mBEEF gives the (100) facet of cesium copper selenide (CsCuSe) (No. 63) (10.9 Å film) an ionization potential of 2.47 eV.
HSE gives antimony replacing platinum (Sb_Pt) in a sheet of hafnium tin platinum sulfide (HfSnPtS6) (1 in 4) (remark: doubtful) a net spin moment of the cell of 1 μB.
GGA-PBEsol predicts that BaZn2Al5 intermetallic (No. 71) has a density of states within about 0.2 eV of the Fermi level of 0.290 states/eV per atom.
PET-MAD-S 1.6 (machine-learned potential) predicts that Hf substituting for Nb in Nb2MoZn (P4/mmm) (1 in 16) has a substitution energy of -0.31 eV.
SG4 predicts that Sn4Si4CGe7 (No. 8) has a formation energy of 0.19 eV per atom.
HSE gives Ga substituting for Sn in Hf6MnSn2 (P-62m) (1 in 6) (remark: doubtful) a substitution energy of -0.01 eV.
MS-B86bl predicts that Ca3AgGa3Sn2 intermetallic (No. 189) has a calculated band gap of 0.00 eV.
r²SCAN predicts that Ga substituting for Sn in Sr4SnO6 (R-3c) (1 in 4) has a lattice constant a of 9.860 Å, a lattice constant c of 12.00 Å, a mean distance from the doped site to its 6 nearest neighbours of 2.047 Å and a change in volume per atom of -1.058 %.
HSE predicts that the (11-20) surface of HfZr2NbN4 (R3m) (6.4 Å film) (remark: doubtful: it includes the strain energy of another functional's geometry) has a surface energy of 2.73 J/m².
optB88-vdW gives magnesium indium nitride (Mg2InN) (No. 166) (remark: doubtful) a density of states within about 0.4 eV of the Fermi level of 0.230 states/eV per atom.
r2SCAN+SOC gives Cu substituting for Pd in Sr2PdNiAs4 (Pm) (1 in 4) a density of states within about 0.4 eV of the Fermi level of 0.386 states/eV per atom.
r²SCAN predicts that Pd2Ba2Se3S (No. 6) (remark: doubtful) has a hole mass (harmonic mean over directions) of 1.539 m_e.